When an O atom (in ClMoO2; bonded to Mo) of the adsorbed product of the step N-H* + MoO2Cl2 → N-MoO2Cl* + HCl on GaN(10-10) with one NH2 on each surface Ga atom and one H on each surface N atom (adsorbed at an areal density of 1.01/nm²) is calculated with r2SCAN ΔSCF on r2SCAN+rVV10 geometries (remark: not checked against measurements; the product may have lower forms), the initial-state part of BE(O 1s) − BE(1s of Mo-bonded O in MoO2Cl2 gas) is -2.15 eV. We ran r2SCAN+rVV10 on a neutral P atom on C's site in H-covered 4H-SiC(000-1) (0.98 nm² cell) (remark: a state is metallic, and so sensitive to the k-mesh) and found that its mean length of the P atom's bonds to the host (in the third atomic layer) is 2.17 Å and its mean length of the P atom's bonds to the host (in the fifth atomic layer) is 2.15 Å. When CCHCHCHCCC adsorbed on Mo(110) is calculated with optB88-vdW//rev-vdW-DF2 (remark: the same calculation in rev-vdW-DF2 missed its lab check), the formation energy ΔE_f with respect to gaseous CH4 and H2 is 6.09 eV. We ran LAK ΔSCF on r2SCAN geometries on the nearest metal to an H on metal at an O vacancy holding two H (charge +2) in InGaZnO4 in the amorphous state (remark: not checked against measurements; a learned potential made the glass; without the cell's charged background, about 0.2 eV higher per unit of positive charge; some sites aren't minima in HSE06) and found that its mean In 3d core-level binding-energy shift over 4 In sites (relative to the In mean in the defect-free film) is 0.27 eV, its ΔE_B(In 3d) relative to the In average in the defect-free film (minimum of 4 In sites) is 0.00 eV and its In 3d core-level shift (CLS) from the mean In 3d BE of the defect-free film, maximum across the 4 sites that are In is 0.52 eV. We ran RPBE//rev-vdW-DF2 on the reaction CH3C(C)(CH3)NH2* → CH3C(C)CH3* + NH2* on Ru(0001) (remark: not checked against measurements) and found that its Δ_rE for separately adsorbed species is -0.31 eV. When an In atom (neighbours O at 2.16, 2.18, 2.18, 2.25, 2.26 and 2.31 Å; nearest metal Zn at 3.03 Å; 4.94 Å from the defect) at an O vacancy (charge +1; the missing O was bonded to 1 In and 3 Zn; nearest metals Zn at 1.9 Å, In at 1.9 Å, Zn at 2.3 Å, Zn at 2.5 Å and Zn at 3.5 Å) in amorphous In-Ga-Zn-O (In:Ga:Zn = 1:1:2) is calculated with r2SCAN (remark: a learned potential made the glass; this form is never the stable one in HSE06), the N_s↑ − N_s↓ in the atom's PAW sphere is 0.001 electrons, the on-site p spin magnetisation within the PAW radius is 0.001 electrons and the d-orbital spin population in the atom's PAW sphere is 0.000 electrons. When the gas-phase reaction ScCl2(OSiMe3) → ScCl2 + OSiMe3 is calculated with PBE0-D3(BJ), the Sc-O bond distance to the departing ligand in the reactant complex is 1.832 Å, the total Mayer-Wiberg bond order to the leaving ligand is 1.03, the relaxed force constant of the dissociating bond is 385 N/m, the Q_Bader(L), L = leaving ligand, reactant geometry is -0.62 e and the electronic dissociation energy to frozen fragments is 557 kJ/mol. When SF4 adsorbed on bare Ge(100), with buckled dimers (p(2×2)) (coverage 0.78 per nm², intact) is calculated with r2SCAN+rVV10 (remark: at best metastable, as a reacted form is lower in r2SCAN+rVV10), the surface distortion energy is 0.05 eV, the adsorbate strain energy (distortion/interaction analysis) is 0.17 eV, the interaction energy of the deformed adsorbate and surface is -0.77 eV, the nonlocal dispersion contribution to the adsorption energy is -0.27 eV, the change in zero-point vibrational energy on adsorption is -0.01 eV and the harmonic wavenumber of the highest-frequency adsorbate mode is 789 cm⁻¹.